compound  space group  functional  result
CoMn2F6  P-31m, trigonal  r2SCAN meta-GGA  density 4.30 g/cm³; cohesive energy 4.45 eV/atom
KTaWN4  I-4, tetragonal  r2SCAN+rVV10  density 5.42 g/cm³; energy above competing phases 74 meV/atom; cohesive energy 6.07 eV/atom